YLuO3 (P63/mmc), (11-20) surface, 3.6 Å film / AM05 / E_vac − E_CBM 1.51 eV
InGaN₂(100) (Pmn2₁), 10.2 Å thick layer / PBE+D3(BJ) / E_vac − E_CBM 4.73 eV
MgZn3O4 (Cm), (010) surface, 6.6 Å film / PBE / E_vac − E_CBM 4.14 eV
Pd₂Pt₂Br₇Cl, sheet / HSE06 / E_vac − E_CBM 4.42 eV
α-PbO2-type GeO₂(001) (Pbcn), 4.8 Å thick layer / RPBE / E_vac − E_CBM 4.59 eV
Ge₂SbAlS₅ (P3m1), sheet, 1L nanosheet / HSE06@PBE (remark: doubtful) / E_vac − E_CBM 4.05 eV
1T-SnS₂, sheet, 4 layers thick / HSE06 / E_vac − E_CBM 5.00 eV; vs experimental value: SnS2 (P-3m1): electron affinity = 4.2 eV
CuI (P3m1), sheet, 4 layers thick / r2SCAN+rVV10 (remark: doubtful) / E_vac − E_CBM 2.87 eV; vs experimental value: CuI (F-43m): electron affinity = 3 eV
SbAsI6 (R3), sheet, 2 layers / revPBE+D3(BJ) (remark: doubtful) / E_vac − E_CBM 3.79 eV
Ge₂SeTe (P2₁/m), sheet, 1L nanosheet / PBE0@PBE / E_vac − E_CBM 3.21 eV
w-BN(11-20) (P6₃mc), 3.8 Å thick layer / PBE / E_vac − E_CBM 4.02 eV; vs experimental value: BN (cubic, F-43m): electron affinity = -0.3 eV
ReAg₂Cl₆ (R-3), sheet, 2 layers thick / LDA / E_vac − E_CBM 5.88 eV